According to r²SCAN on r²SCAN+rVV10 geometries, a surface F atom (bonded to Al, and to Si of the adsorbate; level with the adsorbate-free surface's top heavy atom) beside reacted SiH2Cl2 (split into ClH2Si (on Al and F) and Cl (on Al)) on AlN(0001) with 3/4 ML of F (1 ML = one per top-layer Al atom) (coverage = 1.00/nm2) (remark: the slab has an unscreened polarization field; other products may be lower) has a Bader atomic charge q(F) in the electronic ground state of -0.89 e and a Q_Bader of F (final state, incl. core-hole charge) of -0.09 e.